Computed values

formula, system, theory, remark, ¹⁷O C_Q [MHz]
amorphous GaZnO_x (Ga/Zn = 2/1), "O atom (bonded to 1 Ga and 2 Zn; 3.58 Å from the defect) at interstitial H (charge +1; as a hydroxyl; nearest metals Ga at 2.4 Å, Zn at 2.4 Å, Ga at 2.6 Å, Ga at 3.1 Å and Ga at 3.3 Å)", LAK on r2SCAN geometries, such values missed their lab check; a learned potential made the glass, 4.97